Simulation summary

Task: estimate the GLLB-SC result for the (11-20) face of ordered Mg0.5Zn0.5S0.5Se0.5 in R3m (d_slab = 8.1 Å).
Answer: calculated band gap 4.56 eV

Q: What does HSE06 give for a (100) surface slab of zirconia (ca. 9 Å thick)?
A: The calculated band gap is 4.30 eV.